DFT results

hexagonal CeAuGe in P6_3mc, no. 186; DFT (r2SCAN); formation energy: -0.91 eV per atom
monoclinic lithium hexatitanate in C2/m, no. 12; DFT (r2SCAN); formation energy: -3.17 eV per atom
tetragonal Cs2AuSn in P-42m, no. 111; DFT (r2SCAN); formation energy: -0.33 eV per atom
Mn3Pd in Pm-3m; DFT (PBE); formation energy: 0.00 eV per atom
melilite-type Ca2ZnGe2O7; DFT (r2SCAN); formation energy: -2.36 eV per atom
cubic Zr2SnN4 in Fd-3m, no. 227; DFT (r2SCAN); formation energy: -1.14 eV per atom
K3SbSe4 in I-43m; DFT (PBE); formation energy: -0.86 eV per atom
tetragonal SrIrPtSnSi in P4/nmm, no. 129; DFT (r2SCAN); formation energy: -0.90 eV per atom
hexagonal CaBeGe in P-6m2, no. 187; DFT (r2SCAN); formation energy: -0.48 eV per atom
hexagonal CaZnAl in P6_3/mmc, no. 194; DFT (r2SCAN); formation energy: -0.30 eV per atom
tetragonal MnIrPt in P4mm, no. 99; DFT (r2SCAN); formation energy: -0.42 eV per atom
tetragonal BaCu2Sb2 in I4/mmm, no. 139; DFT (r2SCAN); formation energy: -0.51 eV per atom
Mg2Ti3Ta2O13 in Pm, no spin; DFT (PBE); formation energy: -2.88 eV per atom
triclinic Na2Mn2As2O7(AsO4) in P1, no. 1; r2SCAN+U; formation energy: -1.75 eV per atom
UAsN in P4/nmm; DFT (r2SCAN); formation energy: -1.31 eV per atom
VB2N2 in P63/mmc; DFT (r2SCAN); formation energy: -0.51 eV per atom
rhombohedral silver thioantimonite in R3, no. 146; DFT (r2SCAN); formation energy: -0.17 eV per atom; vs lab value: Ag3SbS3 (R3c): formation enthalpy -141 kJ/mol (298 K, EMF)
monoclinic PNH3Cl3 in Cm, no. 8; r2SCAN+D4; formation energy: -0.60 eV per atom
rhombohedral La5Mg4Al in R-3m, no. 166; DFT (r2SCAN); formation energy: -0.18 eV per atom
orthorhombic BaCa2F6 in Immm, no. 71; hybrid DFT (HSE06); formation energy: -4.02 eV per atom
orthorhombic Cs2LiCoCl6 in Pnnm, no. 58; r2SCAN+rVV10; formation energy: -1.81 eV per atom
KSc2Se6 in Immm; r2SCAN+rVV10; formation energy: -1.29 eV per atom
LiMnO(PO4) in P-1; r2SCAN+U; formation energy: -2.27 eV per atom
KUOF5 in I4mm; r2SCAN+rVV10; formation energy: -3.40 eV per atom
orthorhombic UCoGe in Pnma, no. 62; DFT (r2SCAN); formation energy: -0.40 eV per atom
orthorhombic CsCuF6 in Pnnm, no. 58; DFT (r2SCAN); formation energy: -1.66 eV per atom
orthorhombic ScW3Re2B4 in Pmmm, no. 47; DFT (r2SCAN); formation energy: -0.42 eV per atom
hexagonal KCaGa2Sn2 in P6_3/mmc, no. 194; DFT (r2SCAN); formation energy: -0.45 eV per atom
KAlS2 in P212121; DFT (r2SCAN); formation energy: -1.47 eV per atom
tetragonal Na2HgGeSe4 in I-4, no. 82; r2SCAN+rVV10; formation energy: -0.69 eV per atom
hexagonal CeFe3Si2 in P6/mmm, no. 191; DFT (r2SCAN); formation energy: -0.35 eV per atom
TlLu2AuSe4 in R-3m; r2SCAN+rVV10; formation energy: -1.30 eV per atom